DFT results

DFT (LDA) run on TaB [Cmcm, No. 63] (remark: doubtful: it includes the strain energy of another functional's geometry) finished: E_f = -0.85 eV atom⁻¹
WC run on SnPbTi2O6 [I4mm, No. 107] (remark: doubtful: it includes the strain energy of another functional's geometry) finished: E_f = -2.36 eV atom⁻¹
DFT-r2SCAN run on TiSe [Pnma, No. 62] finished: E_f = -1.27 eV atom⁻¹; vs expt.: TiSe (phase not stated): formation enthalpy -222 kJ/mol (298.15 K, provisional value, uncertainty 42 kJ/mol, phase homogeneity range uncertain, calorimetry)
vdW-DF2 run on Co2PdNi [P-6m2, No. 187] (remark: doubtful: it includes the strain energy of another functional's geometry) finished: E_f = 0.22 eV atom⁻¹